Computed values

Within BEEF-vdW, substitutional Nb on the vanadium site (Nb_V) in CuPd2V [Fmmm, no. 69] (site fraction 1/8) is found to have a density of states within about 0.4 eV of the Fermi level of 0.766 states/eV per atom, a spin polarisation near the Fermi level of 6.77 %, a net spin moment of the cell of 0.805 μB and a largest spin moment on one atom of 1.566 μB.

Co5Fe7Ni2 [P4/mmm, no. 123] was studied in DFT (r2SCAN), where its density of states within about 0.4 eV of the Fermi level equals 0.678 states/eV per atom, its spin polarisation near the Fermi level equals -59.68 % and its largest spin moment on one atom equals 3.167 μB.

A neutral W-on-Nb antisite defect (W_Nb) in NbTa2W5 [Pmm2, no. 25] (periodic cell with 32 atoms) was studied in hybrid DFT (HSE06), where its density of states within about 0.4 eV of the Fermi level equals 0.620 states/eV per atom.

Within DFT (PBEsol), a neutral Te-on-Se antisite defect (Te_Se) in a sheet of ordered WSe0.5Te1.5 (periodic cell with 36 atoms) is found to have a density of states within about 0.4 eV of the Fermi level of 0.252 states/eV per atom.

L12 Ni3Fe [Pm-3m] was studied in BEEF-vdW, where its density of states within about 0.4 eV of the Fermi level equals 0.878 states/eV per atom, its spin polarisation near the Fermi level equals -63.73 % and its largest spin moment on one atom equals 2.881 μB. In experiments on it, the ordered moment is 2.97 μB (Cu3Au type (L1_2), for Fe, 298 K, neutron diffraction and magnetization).

Within DFT (PBEsol), a neutral Sn-site vacancy (V_Sn) (site 2 of 2) in MgSn3 [I4/mmm, no. 139] (periodic cell with 32 atoms) is found to have a density of states within about 0.4 eV of the Fermi level of 0.512 states/eV per atom.

Cu3Ge4InSr2 [P-4m2, no. 115] was studied in hybrid DFT (HSE06), where its density of states within about 0.4 eV of the Fermi level equals 0.267 states/eV per atom.

Within HISS, a neutral Au vacancy in BaCaMgAu2 [I-4m2] (25-atom cell) is found to have a density of states within about 0.4 eV of the Fermi level of 0.522 states/eV per atom.

Ga4InN4Sb [Cm, no. 8] was studied in DFT (r2SCAN) (remark: doubtful), where its density of states within about 0.4 eV of the Fermi level equals 0.109 states/eV per atom.

Within DFT (r2SCAN), substitutional Cu on the Ag site (Cu_Ag) in AgMg4Pt2 [R-3m, no. 166] (site fraction 1/4) is found to have a density of states within about 0.4 eV of the Fermi level of 0.328 states/eV per atom.

Within DFT (PBEsol), substitutional Cu on the Au site (Cu_Au) in AuCa2Pt [P4/mmm, no. 123] (site fraction 1/8) is found to have a density of states within about 0.4 eV of the Fermi level of 0.428 states/eV per atom.

Within N12, Hf2MoPt [P4/mmm] is found to have a density of states within about 0.4 eV of the Fermi level of 0.679 states/eV per atom.

Within SG4, Cu substituting for Mg in MgRu2Al3 [P4/mmm] (1 in 9) (remark: doubtful) is found to have a density of states within about 0.4 eV of the Fermi level of 0.317 states/eV per atom.

Within hybrid DFT (HSE06), a neutral Cu-site vacancy (V_Cu) in AgCuIn4 [Fmmm, no. 69] (periodic cell with 24 atoms) is found to have a density of states within about 0.4 eV of the Fermi level of 0.347 states/eV per atom.

Al4LaSc [F-43m, no. 216] was studied in hybrid DFT (HSE06), where its density of states within about 0.4 eV of the Fermi level equals 0.466 states/eV per atom.

Within HISS, the neutral H interstitial (H_i) in Al3Ge2La [P63/mmc, no. 194] (periodic cell with 48 atoms) is found to have a density of states within about 0.4 eV of the Fermi level of 0.307 states/eV per atom.

Within hybrid DFT (HSE06), substitutional Sb on the Ge site (Sb_Ge) (site 4 of 4) in CGe4Si5 [P1, no. 1] (site fraction 1/12) is found to have a density of states within about 0.4 eV of the Fermi level of 0.075 states/eV per atom.

Within DFT (PBEsol), C5Si2TiW2 [R3m, no. 160] is found to have a density of states within about 0.4 eV of the Fermi level of 0.399 states/eV per atom.

Within PBEsol+SOC, Co3Cu2Ni5 [P3m1, no. 156] is found to have a density of states within about 0.4 eV of the Fermi level of 1.126 states/eV per atom, a largest spin moment on one atom of 1.716 μB and a largest orbital moment on one atom, in size of 0.074 μB.

Within N12, substitutional Cd on the Ga site (Cd_Ga) in Ag2GaPdY4 [R-3m, no. 166] (site fraction 1/4) is found to have a density of states within about 0.4 eV of the Fermi level of 0.722 states/eV per atom.

Within DFT (PBEsol), Co4Ni3Ru [Pmmm, no. 47] is found to have a density of states within about 0.4 eV of the Fermi level of 1.412 states/eV per atom, a spin polarisation near the Fermi level of -27.36 % and a largest spin moment on one atom of 1.662 μB.

Al substituting for Pt in Ca2PtSi [R3m] (1 in 7) was studied in HSEsol, where its density of states within about 0.4 eV of the Fermi level equals 0.497 states/eV per atom.

Pt2BiTe3 [P-3m1] was studied in AM05, where its density of states within about 0.4 eV of the Fermi level equals 0.445 states/eV per atom.

A neutral Ge-site vacancy (V_Ge) (5-fold site) in ordered LaRh2Ge1.5Si0.5 [P-4m2, no. 115] (periodic cell with 30 atoms) was studied in SOGGA, where its density of states within about 0.4 eV of the Fermi level equals 0.572 states/eV per atom.

Substitutional Pt on the Pd site (Pt_Pd) in CaPdSi [P21/c, no. 14] (site fraction 1/8) was studied in BEEF-vdW, where its density of states within about 0.4 eV of the Fermi level equals 0.377 states/eV per atom.

Substitutional Ru on the In site (Ru_In) in CsCl-type InRh (site fraction 1/16) was studied in r²SCAN-L (remark: doubtful: the run may have ended in a false, metastable or unconverged electronic or spin state), where its density of states within about 0.4 eV of the Fermi level equals 0.635 states/eV per atom, its net spin moment of the cell equals 0.001 μB and its largest spin moment on one atom equals 0.001 μB.

Within HISS, AgAs4Ca2Pd3 [P-4m2, no. 115] is found to have a density of states within about 0.4 eV of the Fermi level of 0.280 states/eV per atom.

Within GFN1-xTB (tight binding), ordered Nb3Se0.5S1.5 [Amm2, no. 38] (remark: doubtful: it relaxed to a cell whose proportions differ from the given one's by over 8%) is found to have a density of states within about 0.4 eV of the Fermi level of 1.683 states/eV per atom.

Au substituting for Ni in CaNi3Cu2 [P6/mmm] (1 in 18) was studied in r²SCAN+rVV10, where its density of states within about 0.4 eV of the Fermi level equals 0.844 states/eV per atom.

Substitutional P on the Se site (P_Se) in AuCr2Se4 [Fd-3m, no. 227] (x_P = 12.5%) was studied in vdW-DF-C09, where its density of states within about 0.4 eV of the Fermi level equals 0.447 states/eV per atom, its spin polarisation near the Fermi level equals 51.13 %, its net spin moment of the cell equals 9.931 μB and its largest spin moment on one atom equals 2.739 μB.

A neutral Sc vacancy in ScPtPd2 [P4/mmm] (32-atom cell) was studied in hybrid DFT (HSE06), where its density of states within about 0.4 eV of the Fermi level equals 0.575 states/eV per atom.

Within hybrid DFT (HSE06), a neutral Pt-site vacancy (V_Pt) (site 2 of 3) in AlGe3La2Pt4 [P-4m2, no. 115] (periodic cell with 30 atoms) (remark: doubtful: the cell may not be fully relaxed) is found to have a density of states within about 0.4 eV of the Fermi level of 0.434 states/eV per atom.